## Ti2YLiO6 (R3, rhombohedral)
SevenNet-l3i5 (machine-learned potential) results
second-order elastic constant C44: 25.22 GPa
Poisson's ratio (Voigt–Reuss–Hill average): 0.365
polycrystalline longitudinal sound velocity: 6.126 km/s
polycrystalline shear wave velocity: 2.821 km/s
elastic-constant Debye temperature T_D: 421.5 K

## Ta2SiC (P6_3/mmc, hexagonal)
PET-OMAD-S (machine-learned potential) results
second-order elastic constant C44: 187.2 GPa
Poisson's ratio (Voigt–Reuss–Hill average): 0.290
polycrystalline longitudinal sound velocity: 5.339 km/s
polycrystalline shear wave velocity: 2.903 km/s
elastic-constant Debye temperature T_D: 404.4 K

## Sr6SiGeO2 (P4/mmm)
GGA-PBEsol results
second-order elastic constant C44: 39.28 GPa
Poisson's ratio (Voigt–Reuss–Hill average): 0.188
polycrystalline longitudinal sound velocity: 4.905 km/s
polycrystalline shear wave velocity: 3.042 km/s
elastic-constant Debye temperature T_D: 342.1 K

## PdRhV2 (P4/mmm, tetragonal)
PET-OMat-S (machine-learned potential) results
second-order elastic constant C44: 122.1 GPa
Poisson's ratio (Voigt–Reuss–Hill average): 0.295
polycrystalline longitudinal sound velocity: 5.894 km/s
polycrystalline shear wave velocity: 3.179 km/s
elastic-constant Debye temperature T_D: 438.9 K

## Y3As2 (R-3m, rhombohedral)
MACE-MPA-0 (machine-learned potential) results
second-order elastic constant C44: 21.02 GPa
Poisson's ratio (Voigt–Reuss–Hill average): 0.298
polycrystalline longitudinal sound velocity: 4.350 km/s
polycrystalline shear wave velocity: 2.333 km/s
elastic-constant Debye temperature T_D: 255.6 K

## Ni5Fe3 (P4/mmm, tetragonal)
EAM (force field) results
second-order elastic constant C44: 112.6 GPa
Poisson's ratio (Voigt–Reuss–Hill average): 0.317
polycrystalline longitudinal sound velocity: 5.218 km/s
polycrystalline shear wave velocity: 2.702 km/s
elastic-constant Debye temperature T_D: 402.5 K

## InAl3Sb3As (P3m1)
GGA-PBEsol results
second-order elastic constant C44: 21.46 GPa
Poisson's ratio (Voigt–Reuss–Hill average): 0.291
theoretical Vickers hardness (H_v, empirical model): 3.897 GPa
polycrystalline longitudinal sound velocity: 4.376 km/s
polycrystalline shear wave velocity: 2.377 km/s
elastic-constant Debye temperature T_D: 257.3 K

## CrNa3I6 (P-31c, trigonal)
GGA-PBEsol results
second-order elastic constant C44: 5.72 GPa
maximum atom-resolved spin moment: 2.947 μ_B
Poisson's ratio (Voigt–Reuss–Hill average): 0.347
polycrystalline longitudinal sound velocity: 2.210 km/s
polycrystalline shear wave velocity: 1.069 km/s
elastic-constant Debye temperature T_D: 108.9 K

## Mg3Cd3SSe5 (P3m1, trigonal)
PET-OMat-S+D3(BJ) (machine-learned potential) results
second-order elastic constant C44: 13.36 GPa
Poisson's ratio (Voigt–Reuss–Hill average): 0.366
polycrystalline longitudinal sound velocity: 4.008 km/s
polycrystalline shear wave velocity: 1.841 km/s
elastic-constant Debye temperature T_D: 206.7 K

## CoFe2LuC (P4/mmm, tetragonal)
GGA-PBEsol results
remark: doubtful: the cell is unstable against strain in DFT
second-order elastic constant C44: 92.17 GPa
Poisson's ratio (Voigt–Reuss–Hill average): 0.294
polycrystalline longitudinal sound velocity: 5.715 km/s
polycrystalline shear wave velocity: 3.088 km/s
elastic-constant Debye temperature T_D: 457.2 K

## In5Ni2Zr (I4/mmm, tetragonal)
MACE-MPA-0 (machine-learned potential) results
second-order elastic constant C44: 41.87 GPa
Poisson's ratio (Voigt–Reuss–Hill average): 0.321
polycrystalline longitudinal sound velocity: 4.019 km/s
polycrystalline shear wave velocity: 2.066 km/s
elastic-constant Debye temperature T_D: 256.9 K

## WFe2Zn (P4/mmm)
PET-OMat-S (machine-learned potential) results
remark: doubtful: it relaxed to a cell whose proportions differ from the given one's by over 8%
second-order elastic constant C44: 81.86 GPa
Poisson's ratio (Voigt–Reuss–Hill average): 0.407
polycrystalline longitudinal sound velocity: 3.966 km/s
polycrystalline shear wave velocity: 1.571 km/s
elastic-constant Debye temperature T_D: 224.2 K

## ZnZrMg (P4/nmm, tetragonal)
HSE06 hybrid DFT results
second-order elastic constant C44: 68.04 GPa

## TiRu4Mo3 (I4/mmm, tetragonal)
PET-OMat-S (machine-learned potential) results
second-order elastic constant C44: 68.10 GPa
Poisson's ratio (Voigt–Reuss–Hill average): 0.399
polycrystalline longitudinal sound velocity: 5.513 km/s
polycrystalline shear wave velocity: 2.262 km/s
elastic-constant Debye temperature T_D: 309.9 K

## Cs5CoSeO2 (P4/mmm)
MACE-MPA-0 (machine-learned potential) results
second-order elastic constant C44: 5.89 GPa
Poisson's ratio (Voigt–Reuss–Hill average): 0.298
polycrystalline longitudinal sound velocity: 2.669 km/s
polycrystalline shear wave velocity: 1.431 km/s
elastic-constant Debye temperature T_D: 141.6 K

## LiO2Br (P4_2/ncm, tetragonal)
SevenNet-l3i5+D3(BJ) (machine-learned potential) results
second-order elastic constant C44: 12.24 GPa
Poisson's ratio (Voigt–Reuss–Hill average): 0.348